First-principles data

Pm-3m Ti3AlN(110) on F-43m ZnSe(110)
functional: r²SCAN+rVV10
remark: this method failed a lab check: work of separation
work of separation: 2.65 J/m²

Amm2 BaTiO3(010) on P42/mnm SnO2(100)
functional: r²SCAN+rVV10
work of separation: 1.50 J/m²
shortest distance across: 2.01 Å
interface dipole: -1.80 eV

Ni(111)/ZrN(110) interface
functional: r²SCAN+rVV10
work of separation: 3.52 J/m²
work of adhesion (at most twice the metal's surface energy): 3.52 J/m²
contact angle: 64.9 degrees
spacing: 2.07 Å

film of KZnF3(100) on BaSnO3(100)
functional: r²SCAN+rVV10
work of separation: 2.18 J/m²
shortest distance across: 1.93 Å
interface dipole: 1.68 eV

film of BaTe(100) on Pb3O4(100)
functional: r²SCAN+rVV10
work of separation: 0.586 J/m²
shortest distance across: 2.65 Å
interface dipole: -0.566 eV

film of Mo3B2(201) on Cu(110)
functional: r²SCAN+rVV10
work of separation: 3.90 J/m²
shortest distance across: 1.96 Å
contact potential: 0.215 eV

Im-3m Fe(100) on Fm-3m TiN(100)
functional: r²SCAN+rVV10
work of separation: 3.90 J/m²
shortest distance across: 1.92 Å
contact potential: 0.998 eV

film of SrZn2As2(10-11) on Ge(110), lattice match 3
functional: r²SCAN+rVV10
work of separation: 0.707 J/m²
shortest distance across: 2.41 Å
interface dipole: -1.24 eV

F-43m AlP(110) on I4/mmm Bi2O2Te(101)
functional: r²SCAN+rVV10
work of separation: 0.821 J/m²
shortest distance across: 1.73 Å
interface dipole: 1.48 eV

film of LaPb3(100) on AuSn4(001)
functional: r²SCAN+rVV10
work of separation: 1.35 J/m²
shortest distance across: 3.11 Å
contact potential: -0.970 eV

film of MgTi2O5(001) on Al2Ge2O7(100)
functional: r²SCAN+rVV10
work of separation: 1.21 J/m²
shortest distance across: 1.75 Å
interface dipole: -1.61 eV

film of Ti3SiC2(0001) on WC(10-11), lattice match 2
functional: r²SCAN+rVV10
work of separation: 4.72 J/m²
shortest distance across: 2.34 Å
contact potential: 0.482 eV

Fm-3m SrTe(100) on F-43m NdPdBi(100)
functional: r²SCAN+rVV10
work of separation: 1.27 J/m²
shortest distance across: 2.93 Å
interface dipole: -1.01 eV

film of KLaO2(0001) on Cu2CdGeS4(010)
functional: r²SCAN+rVV10
work of separation: 0.258 J/m²
shortest distance across: 3.38 Å
interface dipole: -2.22 eV

film of TbTe(100) on CrSb(10-11)
functional: r²SCAN+rVV10
work of separation: 1.65 J/m²
shortest distance across: 3.05 Å
contact potential: -1.36 eV

I4/mmm Na2HgO2(110) on I-42d CuGaSe2(110)
functional: r²SCAN+rVV10
work of separation: 0.627 J/m²
shortest distance across: 1.87 Å
interface dipole: -2.09 eV

film of Ti(0001) on Ag2BaGeS4(100)
functional: r²SCAN+rVV10
remark: this method failed a lab check: work of separation
work of separation: 2.73 J/m²

film of Co2AlSi2(01-11) on Ga2AsP(100) [zincblende (110)]
functional: r²SCAN+rVV10
remark: this method failed a lab check: work of separation
work of separation: 1.83 J/m²

film of Li(110) on La2Zr2O7(110)
functional: r²SCAN+rVV10
remark: this method failed a lab check: work of separation
work of separation: 1.04 J/m²

film of Cu2HgSiTe4(001) on BaO2(001)
functional: r²SCAN+rVV10
work of separation: 0.406 J/m²
shortest distance across: 2.06 Å
interface dipole: 1.11 eV

film of cubic C(100) on NaCl(100)
functional: r²SCAN+rVV10
work of separation: 0.494 J/m²
shortest distance across: 2.58 Å

I4/mmm In(001) on P63/mmc Ru(0001)
functional: r²SCAN+rVV10
work of separation: 2.91 J/m²
shortest distance across: 2.70 Å
contact potential: -1.12 eV

Ccce AuSn4(010) on I-42d AgInTe2(001)
functional: r²SCAN+rVV10
remark: this method failed a lab check: work of separation
work of separation: 0.657 J/m²

film of Ba2Nb5O9(001) on Si2N2O(010)
functional: r²SCAN+rVV10
remark: this method failed a lab check: work of separation
work of separation: 1.46 J/m²

Bi(0001)/LaOBr(001) interface
functional: r²SCAN+rVV10
remark: this method failed a lab check: a work of adhesion's change between two substrates
work of separation: 0.260 J/m²
work of adhesion (at most twice the metal's surface energy): 0.256 J/m²
contact angle: 100 degrees

I4/mmm In(110) on P21/m ZrTe3(001), fit 2
functional: r²SCAN+rVV10
work of separation: 0.611 J/m²
shortest distance across: 3.14 Å
contact potential: -0.863 eV

film of Na(100) on YPd3(111), lattice match 4
functional: r²SCAN+rVV10
work of separation: 1.39 J/m²
shortest distance across: 2.77 Å
contact potential: -1.48 eV

film of NaCl(100) on ZrOS(100)
functional: r²SCAN+rVV10
work of separation: 0.887 J/m²
shortest distance across: 2.41 Å
interface dipole: -0.594 eV

film of TiSi2(010) (Cmcm) on bcc W(110), lattice match 2
functional: r²SCAN+rVV10
work of separation: 5.21 J/m²
shortest distance across: 2.46 Å
contact potential: -0.712 eV

film of Sr2Ta2O7(010) on Ba2SnO4(001), lattice match 2
functional: r²SCAN+rVV10
work of separation: 1.07 J/m²
shortest distance across: 2.36 Å
interface dipole: 0.796 eV

film of HoS(100) on ScSe(100)
functional: r²SCAN+rVV10
work of separation: 1.44 J/m²
shortest distance across: 2.60 Å
contact potential: -0.587 eV

Ia-3 Gd2O3(110) on F-43m SiC(110)
functional: r²SCAN+rVV10
work of separation: 2.03 J/m²
shortest distance across: 1.69 Å
interface dipole: -2.85 eV